ωB97M-V//ωB97X-D3(BJ) run on gas-phase dissociation InMe(iPr)⁻ → In(iPr) + CH3⁻ (remark: not checked against measurements) finished: dissociation energy (T = 0 K) = 2.41 eV
ωB97M-V//ωB97X-D3(BJ) run on gas-phase dissociation SnMe(OMe)2⁻ → SnMe(OMe) + OCH3⁻ (remark: not checked against measurements) finished: dissociation energy (T = 0 K) = 2.75 eV